Calculations on tetragonal MnPt2Ni9 [P4/mmm] with r2SCAN meta-GGA yield a net spin moment of 0.93 μ_B/atom.
With r2SCAN meta-GGA, we obtain for orthorhombic Sb2Ni2Ga2O9 [Pbam] a net spin moment of 0.22 μ_B/atom.
Calculations on Fe4SeTe3 [P4mm] with rev-vdW-DF2 yield a net spin moment of 0.95 μ_B/atom.
With WC+U, we obtain for rutile-type VF2 a net spin moment of 1.00 μ_B/atom.
With DFT-LDA, we obtain for rhombohedral AlCo [R-3m] (+1% biaxial strain parallel to (0001), zero out-of-plane strain) a net spin moment of 0.62 μ_B/atom.
Calculations on rhombohedral PtFe2 [R32] (using the Ru2Pt cell parameters) with r2SCAN+rVV10 yield a net spin moment of 2.09 μ_B/atom.
Calculations on trigonal CrAgCs2Cl6 [P-3m1] (-1% axial strain in the [11-20] direction) with DFT-LDA yield a net spin moment of 0.30 μ_B/atom.
With DFT (PBEsol), we obtain for cubic CuSr2SbO6 [Fm-3m] (under uniaxial strain of +2% in the [001] direction, other dimensions fixed) a net spin moment of 0.00 μ_B/atom.
Calculations on trigonal LuTiO3 [P3m1] (at 5 gigapascals) with r2SCAN meta-GGA yield a net spin moment of 0.20 μ_B/atom.
Calculations on rhombohedral FeTiO3 [R3m] with DFT (PBE) yield a net spin moment of 0.00 μ_B/atom.
Calculations on tetragonal PtCo3Fe4 [P4/mmm] (biaxial ε∥ = +1%, (100) plane) with DFT (PBE) yield a net spin moment of 2.14 μ_B/atom.
Calculations on tetragonal Ni5CoFe2 [P4/mmm] with PW91 yield a net spin moment of 1.32 μ_B/atom.